First-principles data

intermetallic TaMo10 (No. 12), (100)-oriented surface, 11.2 Å thick film
functional: r2SCAN
surface energy γ: 3.47 J/m^2

K2HF (No. 166), point defect V_H[0], 52-atom host supercell
functional: HSE06
theoretical largest eigenvalue gap in the neighborhood of the Fermi level: 3.014 eV
theoretical gap between the highest occupied and lowest unoccupied levels: 1.406 eV
total spin magnetic moment of the cell: 1 Bohr magnetons
max. atomic spin moment ms: 0.018 Bohr magnetons

Cs3H2F (Immm)
functional: HSE06
Hill-averaged shear modulus GH: 8.05 GPa
isotropic Young's modulus in the Voigt–Reuss–Hill (VRH) scheme: 19.94 GPa
ν_VRH: 0.238
aggregate compressional wave velocity VP: 2.492 km/s
transverse elastic wave velocity in the polycrystal: 1.460 km/s
θD^el: 153.8 K

YCoGa (P-62m), (10-10) surface, 6.0 Å film
functional: PBEsol
work function: 3.26 eV

intermetallic AuAgSn2 (No. 11)
functional: HSE06
theoretical electronic band gap: 0.00 eV

In4AlPAs4 (I-4m2), (100) surface, 6.3 Å film
functional: HISS
theoretical electronic band gap: 1.16 eV

intermetallic W2Ga2Al7, film with its surfaces parallel to the (010) planes, ≈12-Å-thick layer, indices in the ordered crystal's lattice basis
functional: PBEsol
mean density of states in a window of roughly ±0.2 eV centred on EF: 0.521 states/eV per atom

hcp Al (P63/mmc), Li substituting for Al, 1 in 36
functional: PBEsol
substitutional energy: -0.28 eV

intermetallic SrRhSn (No. 129), (100)-oriented surface, 13.4 Å thick film
functional: HSE06
remark: doubtful: it includes the strain energy of another functional's geometry
surface energy γ: 0.67 J/m^2

intermetallic SrNiAl2 (No. 166)
functional: MACE-MPA-0 (machine-learned potential)
single-crystal elastic constant C44: 21.56 GPa
ν_VRH: 0.268
aggregate compressional wave velocity VP: 5.331 km/s
transverse elastic wave velocity in the polycrystal: 3.003 km/s
θD^el: 352.2 K

potassium barium thallium iodide KBa2TlI6 (No. 146), point defect Cs_Ba (site 1 of 2), 1/8 substitution
functional: PBEsol
total spin magnetic moment of the cell: 1 Bohr magnetons
max. atomic spin moment ms: 0.218 Bohr magnetons

ordered InTe0.25S0.75 (No. 6), point defect Ge_In (site 3 of 4), dopant: Ge, 25%
functional: PBEsol+D3
theoretical largest eigenvalue gap in the neighborhood of the Fermi level: 0.272 eV
theoretical gap between the highest occupied and lowest unoccupied levels: 0.000 eV

CaHfIr (P4/nmm), Ti substituting for Hf, 1 in 8
functional: PBEsol
mean density of states in a window of roughly ±0.4 eV centred on EF: 0.897 states/eV per atom

Cs2PbSn2Te4 (C2/m)
functional: HSE06
theoretical smallest direct gap: 1.244 eV

ordered Zr0.25Ti0.75SiO4 (No. 5)
functional: LAK
hole effective mass mh* harmonically averaged over directions: 1.593 mₑ

CaTi2WO8 (C2/m), (100) surface, 7.0 Å film
functional: HSE06
ionization potential (IP): 8.27 eV

Ta2Nb4CN5 (C2/m), neutral C-on-N antisite (next to 5 Nb and 1 Ta), 36-atom cell, from the pure elements
functional: PBEsol
defect formation energy: 1.37 eV

Hf2PtSe4Te2, point defect V_Te[0] (next to 3 Hf) in a sheet, 27-atom host supercell
functional: WC
remark: doubtful
ionization potential (IP): 5.26 eV

intermetallic Ni4Cu5 (No. 139), (101)-oriented surface, 9.5 Å thick film
functional: r2SCAN
mean density of states in a window of roughly ±0.2 eV centred on EF: 0.763 states/eV per atom
spin polarization near the Fermi level: -52.54 %
max. atomic spin moment ms: 0.755 Bohr magnetons

La4N2O (No. 166), (11-20)-oriented surface, 9.1 Å thick film
functional: PBEsol
work function: 2.55 eV

potassium arsenide KAs (No. 19)
functional: r2SCAN
E_form: -0.60 eV/atom
experiment: formation enthalpy = -102.9 kJ/mol (298 K)

intermetallic MnPd3Ga2 (No. 123), (110)-oriented surface, 4.4 Å thick film
functional: r2SCAN
mean density of states in a window of roughly ±0.2 eV centred on EF: 0.480 states/eV per atom
max. atomic spin moment ms: 4.344 Bohr magnetons

NbWSSe3 (No. 31), point defect P_S, 1/4 substitution
functional: rVV10
mean density of states in a window of roughly ±0.4 eV centred on EF: 0.498 states/eV per atom

InGa4PAs4 (Imm2), (100) surface, 8.1 Å film
functional: r2SCAN
average nearest-neighbor distance: 2.431 angstrom
slab thickness between the outermost nuclei: 6.777 angstrom
shortest interatomic contact: 2.335 angstrom

WSTe (F-43m), (001) surface, 10.2 Å film
functional: r2SCAN
work function: 4.76 eV

Ba2SiO4 (No. 11), point defect B_Si, 1/8 substitution
functional: PBEsol
total spin magnetic moment of the cell: 1 Bohr magnetons
max. atomic spin moment ms: 0.334 Bohr magnetons

ordered W0.75Mo1.25N (No. 25), point defect V_Mo[0] (site 2 of 5), pure-element reservoirs, 24-atom supercell
functional: MACE-MPA-0 (machine-learned potential)
defect formation energy: 1.10 eV

intermetallic LaPtAuAl2, film with its surfaces parallel to the (100) planes, film thickness ~9 Å, plane indexed on the ordered lattice, Mg replacing the outermost Al atoms
functional: r2SCAN
theoretical electronic band gap: 0.00 eV

RbAmCO5 (No. 194), point defect Hf_Am, 1/6 substitution
functional: PBEsol
remark: doubtful
mean density of states in a window of roughly ±0.4 eV centred on EF: 0.394 states/eV per atom
spin polarization near the Fermi level: 90.58 %

ordered Hf1.5Zr0.5Ni2Au (No. 38)
functional: r2SCAN
mean separation ⟨d⟩ between zirconium and its 6 closest neighbors: 2.645 angstrom

IrRh3Co4Al8 (P4/mmm)
functional: MACE-MPA-0 (machine-learned potential)
single-crystal elastic constant C44: 127.0 GPa
Γ-point frequency of the computational cell's topmost phonon branch: 407.6 cm^-1
mixing energy relative to RhCoAl2 and IrCoAl2 in the P4/mmm structure: 2.219 meV/atom
ν_VRH: 0.272
aggregate compressional wave velocity VP: 6.670 km/s
transverse elastic wave velocity in the polycrystal: 3.731 km/s

ecandrewsite (ZnTiO3), point defect Se_Ti, 1/8 substitution
functional: r2SCAN
cell length a: 5.092 angstrom
lattice constant c: 14.04 angstrom
average distance from the dopant site to its 6 nearest neighbors: 2.108 angstrom
lattice volume change on a per-atom basis: 1.473 %